{"compound": "product complex for the gas-phase abstraction reaction NbF5 + SiCl3 → NbF4 + SiCl3F", "system": "spin-1/2 state", "method": "ωB97X-D3(BJ)", "S − ΣS(free reactants) at 298 K, 1 bar [J/(mol K)]": -136.2, "q_Hirshfeld (first reactant fragment) [e]": -0.26, "total spin population on the atoms of the first reactant": 1.00}
{"compound": "the reactant complex of the gas-phase reaction MoH2Cp2 + SiF(OSiH3)3 → MoHCp2F + SiH(OSiH3)3", "system": "singlet; second reactant: a molecular model of a fluoride; surface modeled: silica", "method": "ωB97X-D3(BJ)", "S − ΣS(free reactants) at 298 K, 1 bar [J/(mol K)]": -175.9, "q_Hirshfeld (first reactant fragment) [e]": 0.07}
{"compound": "pre-reactive complex for the oxidative addition reaction RhCl3 + SiH4 → RhH(SiH3)Cl3 in the gas phase", "system": "singlet state", "method": "ωB97X-D3(BJ)", "remark": "a ground state's spin is unsure", "S − ΣS(free reactants) at 298 K, 1 bar [J/(mol K)]": -136.1}
{"compound": "reactant complex of the gas-phase reaction HfCpCl3 + Si(OH)(OSiH3)3 → Hf(OSi(OSiH3)3)Cl3 + CpH", "system": "singlet; second reactant: a molecular model of a lone silanol; surface modeled: silica", "method": "ωB97X-D3(BJ)", "S − ΣS(free reactants) at 298 K, 1 bar [J/(mol K)]": -229.0, "q_Hirshfeld (first reactant fragment) [e]": -0.06}
{"compound": "complex formed between Si(CH3)3(OCH3) and SiF(OSiH3)3 in the gas phase before they react to yield SiF(CH3)3 and Si(OCH3)(OSiH3)3", "system": "singlet; second reactant: a molecular model of a fluoride; surface modeled: silica", "method": "ωB97X-D3(BJ)", "S − ΣS(free reactants) at 298 K, 1 bar [J/(mol K)]": -192.0, "q_Hirshfeld (first reactant fragment) [e]": 0.07}
{"compound": "product complex (PC) for the ligand exchange TiF4(g) + Al(CH3)2Cl(g) → TiClF3(g) + Al(CH3)2F(g)", "system": "singlet state", "method": "ωB97X-D3(BJ)", "S − ΣS(free reactants) at 298 K, 1 bar [J/(mol K)]": -167.6, "internuclear distance R(F–Al) of the additional bond between the two reactant fragments [Å]": 1.83, "F–Al Mayer BO (additional inter-reactant bond)": 0.54, "q_Hirshfeld (first reactant fragment) [e]": -0.10}
{"compound": "pre-reactive complex for the oxidative addition reaction PtCl2(CO) + CH4 → PtH(CH3)Cl2(CO) in the gas phase", "system": "singlet state", "method": "ωB97X-D3(BJ)", "S − ΣS(free reactants) at 298 K, 1 bar [J/(mol K)]": -138.4, "internuclear distance R(Pt–H) of the additional bond between the two reactant fragments [Å]": 2.07, "Pt–H Mayer BO (additional inter-reactant bond)": 0.13, "q_Hirshfeld (first reactant fragment) [e]": -0.14}
{"compound": "pre-reactive complex for the oxidative addition reaction Co(CO)3 + Si2H6 → Co(SiH3)2(CO)3 in the gas phase", "system": "spin-1/2 state", "method": "ωB97X-D3(BJ)", "S − ΣS(free reactants) at 298 K, 1 bar [J/(mol K)]": -141.7, "internuclear distance R(Co–H) of the additional bond between the two reactant fragments [Å]": 1.57, "Co–H Mayer BO (additional inter-reactant bond)": 0.41, "q_Hirshfeld (first reactant fragment) [e]": 0.04, "total spin population on the atoms of the first reactant": 0.97}
{"compound": "intermediate in the gas-phase ligand-exchange reaction TiI4 + AlH3 → TiHI3 + AlH2I", "system": "on the singlet surface, new bonds made with the old ones still present", "method": "ωB97X-D3(BJ)", "S − ΣS(free reactants) at 298 K, 1 bar [J/(mol K)]": -144.4, "internuclear distance R(Ti–Al) of the additional bond between the two reactant fragments [Å]": 2.59, "Ti–Al Mayer BO (additional inter-reactant bond)": 0.50, "internuclear distance R(Ti–H) of the additional bond between the two reactant fragments [Å]": 1.87, "Ti–H Mayer BO (additional inter-reactant bond)": 0.40, "q_Hirshfeld (first reactant fragment) [e]": -0.09}
{"compound": "product complex (PC) for the ligand exchange AlH(CH3)2(g) + SiH2I2(g) → Al(CH3)2I(g) + SiH3I(g)", "system": "singlet state", "method": "ωB97X-D3(BJ)", "S − ΣS(free reactants) at 298 K, 1 bar [J/(mol K)]": -158.8, "internuclear distance R(Al–I) of the additional bond between the two reactant fragments [Å]": 2.84, "Al–I Mayer BO (additional inter-reactant bond)": 0.36, "q_Hirshfeld (first reactant fragment) [e]": -0.06}
{"compound": "intermediate in the gas-phase ligand-exchange reaction Ni(CH2CHCH2)2 + AlH3 → NiH(CH2CHCH2) + AlH2(CH2CHCH2)", "system": "on the singlet surface, new bonds made with the old ones still present", "method": "ωB97X-D3(BJ)", "S − ΣS(free reactants) at 298 K, 1 bar [J/(mol K)]": -142.5, "internuclear distance R(Ni–Al) of the additional bond between the two reactant fragments [Å]": 2.57, "Ni–Al Mayer BO (additional inter-reactant bond)": 0.26, "q_Hirshfeld (first reactant fragment) [e]": 0.15}
{"compound": "reactant complex of the gas-phase reaction Al(CH3CH(CH3)O)(CH3)2 + Si(OOH)(OSiH3)3 → Al(OOSi(OSiH3)3)(CH3)2 + CH3CH(CH3)OH", "system": "singlet; second reactant: a molecular model of a hydroperoxide; surface modeled: silica", "method": "ωB97X-D3(BJ)", "S − ΣS(free reactants) at 298 K, 1 bar [J/(mol K)]": -255.8, "internuclear distance R(Al–O) of the additional bond between the two reactant fragments [Å]": 1.99, "Al–O Mayer BO (additional inter-reactant bond)": 0.46, "q_Hirshfeld (first reactant fragment) [e]": -0.08}